DFT results

| formula | symmetry | method | result |
|---|---|---|---|
| K₅As₄ | P2₁/c, No. 14 | GGA-PBEsol | crystal density 2.62 g/cm³; E_hull (compound itself excluded from the hull) 81 meV per atom; total density of states (TDOS) at E_F 0.36 per eV per atom |
| CaGe₂S₅ | Cmce, No. 64 | r²SCAN | V/N 25.9 Å^3/atom |